CaMgO2 [No. 59] / r2SCAN+rVV10 / magnetic moment 0.0 μB per atom
C6H4N2S4 [P21/c] / r2SCAN+rVV10 / magnetic moment 0.0 μB per atom
Sn2AsTe4 [No. 12] / r2SCAN+rVV10 / magnetic moment 0.0 μB per atom
Nb4GaB [No. 124] / DFT-r2SCAN / magnetic moment 0.0 μB per atom
Ni2MnTe3 [No. 59] / r2SCAN+rVV10 / magnetic moment 0.0 μB per atom
Co2Ir [No. 164] / DFT-r2SCAN / magnetic moment 0.0 μB per atom
ScPuO4 [No. 166] / DFT-r2SCAN / magnetic moment 0.5 μB per atom
La27Pt17Si [P1] / DFT-r2SCAN / magnetic moment 0.0 μB per atom
tetragonal spinel CuMn2O4 / DFT-r2SCAN / magnetic moment 0.0 μB per atom
PtSe2 [R-3m] / r2SCAN+rVV10 / magnetic moment 0.0 μB per atom
AgGa7Si8O28 [No. 1] / DFT-r2SCAN / magnetic moment 0.0 μB per atom
GaAl7V24O72 [P-1] / DFT-r2SCAN / magnetic moment 0.0 μB per atom